Calculated properties

According to PBE0-D3(BJ) on r²SCAN+rVV10 geometries, the reaction Si-H + NH3 → Si-NH2 + H2 of one molecule with one Si-H bond in Si40C44H60 model of a-SiC:H at 42 at% H (at one 1.49 Å bond picked as typical, with the attacked Si bonded to 1 H, 2 C and 1 Si, and the leaving H to 1 Si) (remark: not checked against measurements; the glass is a bond-switching model) has an insertion energy of the intact molecule from the gas phase to a site beside the bond in the empty glass of -0.14 eV. At the r2SCAN level, InAs (space group F-43m) doped with 5.6×10²⁰ cm⁻³ Be occupying 3.12% of the In sublattice (periodic dopant array, charge state q = 0, cell fixed to the undoped r2SCAN+rVV10 lattice, no SOC) (remark: the same calculation in HSE06 missed its lab check) shows a calculated bandgap shift of the undoped host with the same number of holes and a uniform compensating background of 0.010 eV, a blue shift of the absorption edge of the undoped host at the same hole concentration in jellium of 0.405 eV, a m*_opt (undoped host + jellium, same hole concentration) of 0.476 m0 and an unscreened plasma energy E_p of the host crystal with the same hole density compensated by jellium instead of dopant ions of 1.27 eV.